At the r2SCAN level, ReRuB2 (space group P-6m2) shows a density of 12.42 g/cm^3, a decomposition energy ΔEd (compound minus competing phases) of 69 meV per atom, a cohesive energy Ec of 6.80 eV atom⁻¹ and an electronic DOS g(EF) of 0.42 per eV per atom.

At the r2SCAN+rVV10 level, Cd₆InSb₄I₃ (space group R3) shows a density of 5.38 g/cm^3 and a cohesive energy Ec of 2.13 eV atom⁻¹.